Computed values

[HSE06 on r2SCAN geometries] amorphous InGaZnO4 (cooled at 3 K/ps), Zn atom (neighbours O at 1.87, 1.87 and 2.08 Å; nearest metal Zn at 2.92 Å; 2.12 Å from the defect) at an O vacancy (charge +1; the missing O was bonded to 1 Ga and 2 Zn; nearest metals Ga at 1.8 Å, Zn at 2.1 Å, Zn at 2.1 Å, Zn at 3.2 Å and Zn at 3.5 Å) (remark: a learned potential made the glass; this form is never the stable one in HSE06): s-channel spin population in the atom's projector augmented-wave sphere = 0.000 electrons, α minus β p-electron population in the atom's PAW sphere = 0.009 electrons, on-site d spin population (PAW sphere) = 0.018 electrons